Computed values

DFT-PBEsol gives the (110) surface of Al4Si in I4/m (13.2 Å film) a density of electronic states g(E) within roughly 0.2 eV on either side of the Fermi level of 0.411 states/eV per atom.
rev-vdW-DF2 gives the (010) facet of Mg₅VRh₆ in Cmmm (film 6.5 angstroms in thickness) a density of electronic states g(E) within roughly 0.2 eV on either side of the Fermi level of 0.613 states/eV per atom.